First-principles data

compound; symmetry; system; method; remark; m_e* [mₑ]
Mg2ZnGe2O7; P-42_1m, #113; -; r²SCAN; -; 0.35
NaLi2Rh3Te6; R-3, #148; -; HSE06; -; 0.44
TlMnBr3; Pm-3m, #221; with the lattice vectors of TlMnCl3; GGA-PBEsol; doubtful; 0.68
Cl (chlorine); C2/m, #12; -; r2SCAN-L; -; 0.87